near-interface Si vacancy in SiO2/Si(110), 6.7 Å into Si from interface 1, 4-fold Si-coordinated site / DFT (r2SCAN) (remark: one site in one model; shallow levels aren't counted; a nearby site is lower; a lower state of another sort isn't counted) / preferred charge state for a Fermi level at the Si valence-band edge: 1 e / equilibrium charge state at EF = EC in Si: -2 e
near-interface V_O in a HfO2/SiO2/Si(110) heterostructure, 0.6 Å into the amorphous SiO2 from interface 2, the first interface of SiO2 with HfO2, at a site bonded to 2 Hf + 1 Si / TASK (remark: one site in one model; shallow levels aren't counted) / preferred charge state for a Fermi level at the Si valence-band edge: 2 e / equilibrium charge state at EF = EC in Si: 0.00 e